Calculated properties

According to DFT-HSE06, FrCs<sub>3</sub>H<sub>4</sub>O<sub>4</sub> (Cm) has an energy per atom referenced to the P1-ordered phase with 50% unlike pairs of -0.149 meV atom⁻¹.

According to DFT-HSE06, Ni2BrCl3 (P-1) (P-1 order with 50% unlike pairs) (remark: doubtful: it includes the strain energy of another functional's geometry) has an energy per atom referenced to the P1-ordered phase with 50% unlike pairs of -1.605 meV atom⁻¹.